formula, space group, theory, result
MnPt4Al3, R-3m, r2SCAN, Mn 3d orbital occupancy per atom 5.5; occupied Mn 3d band centre relative to EF -3.45 eV; Pt 5d orbital occupancy per atom 9.1; occupied Pt 5d band centre relative to EF -4.18 eV; Al 3p orbital occupancy per atom 2.3; occupied Al 3p band centre relative to EF -4.93 eV
HfNiPt, P4/nmm, r2SCAN, mean atomic volume 16.1 Å³/atom
C6H4CuN4O2, No. 14, r²SCAN+rVV10, Cu 3d orbital occupancy per atom 9.3; Cu 3d-band center vs. VBM (occupied states) -2.22 eV; C 2p orbital occupancy per atom 2.6; C 2p-band center vs. VBM (occupied states) -5.52 eV; O 2p orbital occupancy per atom 4.7; O 2p-band center vs. VBM (occupied states) -3.72 eV
Fr5AgSb2, No. 166, r²SCAN + spin-orbit coupling, hole-band spin splitting 0.00 meV; valence-band spin-splitting coefficient α 0.00 eV Å; conduction-band spin splitting Δc 0.00 meV; spin-splitting parameter α of the conduction band 0.00 eV Å
Ni9Al2As, No. 123, r2SCAN, total magnetic moment per atom 0.00 Bohr magnetons per atom
Zr2Fe3Ir, No. 166, r2SCAN, "optical dielectric constant (real part, 633 nm) -3.1; ε″(633 nm) 28"
MnAgZn2, Fm-3m, r2SCAN, Mn 3d orbital occupancy per atom 5.7; occupied Mn 3d band centre relative to EF -3.35 eV; Ag 4d orbital occupancy per atom 9.8; occupied Ag 4d band centre relative to EF -5.54 eV; Zn 3d orbital occupancy per atom 10; occupied Zn 3d band centre relative to EF -7.79 eV
Sr2Au6In, P-3m1, r2SCAN, optical reflectivity R at 450 nm 61 %; optical reflectivity R at 550 nm 69 %; optical reflectivity R at 633 nm 69 %; optical reflectivity R at 650 nm 69 %
Y2AgHg, No. 225, r2SCAN, wavelength at the reflectance minimum 420 nm; reflectivity at the bottom of the spectral dip 37 %
Fe7Al4Ge6, No. 229, r2SCAN, magnetic moment at the Al site -0.08 Bohr magnetons; magnetic moment at the Ge site -0.06 Bohr magnetons
Ti3NbGa2, No. 123, r2SCAN, orbital-resolved DOS at EF for Ti 3d (eV⁻¹ per Ti atom) 0.93; orbital-resolved DOS at EF for Nb 4d (eV⁻¹ per Nb atom) 0.79; orbital-resolved DOS at EF for Ga 4s (eV⁻¹ per Ga atom) 0.012; orbital-resolved DOS at EF for Ga 4p (eV⁻¹ per Ga atom) 0.26
FrTaTeO6, No. 149, r2SCAN, E_form -2.04 eV atom⁻¹
LaNiRhGa, R3m, r2SCAN, unsigned quadrupole coupling constant (QCC) of Ga 45.0 MHz; Ga NQR frequency ν_NQR (highest line) 22.5 MHz
Ra2PbF6, No. 71, r2SCAN, E_form -3.55 eV atom⁻¹
KZnNpSe3, No. 63, r²SCAN+rVV10, effective density of states at the valence band edge at room temperature 5.5e+19 cm^-3; energy separation to the next valence band of the same spin 0.00 eV; splitting between the highest spin-up and highest spin-down valence states 1.78 eV
La2AgTe4, No. 11, r²SCAN+rVV10, E_form -1.34 eV atom⁻¹